Within r2SCAN meta-GGA, orthorhombic Ti2Rh2Co3Ni (No. 69) is found to have an average distance d_avg from Ni to the 12 nearest atoms of 2.580 Å.